First-principles data

## scandium mononitride (space group P63/mmc)
PBE results
remark: doubtful: so small a gap may close between the k-points
computed band gap: 0.03 eV
experimental value: ScN (Fm-3m): band gap 0.9 eV

## Co3Ag (space group Pmmm), +3% biaxial strain in the (001) plane, other dimensions held
PBEsol results
net magnetic moment: 1.27 μB/atom

## Mn2O4Y (space group C2/c)
SevenNet-0 (machine-learned potential) results
remark: not the ground state
bulk modulus: 110 GPa

## BiFe2O6Ru (space group R3), ε_biax = +1% in the (0001) plane
PBEsol results
remark: doubtful
lattice constant a: 5.337 Å
lattice constant c: 13.80 Å
density: 7.577 g/cm³
mean distance to the nearest neighbour: 1.982 Å
shortest distance from Fe to its first shell of neighbours: 1.928 Å
longest distance from Fe to its first shell of neighbours: 2.155 Å

## PbCdTe2 (space group P4/mmm), at 1.5 GPa
r²SCAN results
density of states within about 0.2 eV of the Fermi level: 0.175 states/eV per atom
mean Fermi velocity: 5.493 10⁵ m/s

## AlCu2GaO4 (space group P-3m1)
MACE-MPA-0 (machine-learned potential) results
volume: 10.9 Å³/atom

## GeSi (space group Imm2), ε_biax = -0.75% in the (100) plane
GFN1-xTB (tight binding) results
energy relative to the unstrained cell: 1.209 meV/atom
mean in-plane stress, positive in tension: -1.119 GPa

## Ge3Si (space group R-3m), ε_biax = +1% in the (0001) plane
GFN1-xTB (tight binding) results
energy relative to the unstrained cell: 2.063 meV/atom
mean in-plane stress, positive in tension: 1.389 GPa

## CsRbH2 (space group R-3m)
PBE results
remark: without LO-TO splitting
highest zone-center phonon frequency: 688 cm-1

## PtPN3 (space group Amm2)
PBEsol results
density: 5.822 g/cm³
mean distance to the nearest neighbour: 1.710 Å
lattice constant a: 2.835 Å
lattice constant b: 5.243 Å
mean distance from the Pt site to its 5 nearest neighbours: 2.125 Å

## GeO8Si2Sn (space group Immm)
HSE06 results
computed smallest direct gap: 4.528 eV

## As2Br2HfTi, free-standing 2D crystal, +2% in-plane biaxial strain
PBE+U results
computed band gap: 1.50 eV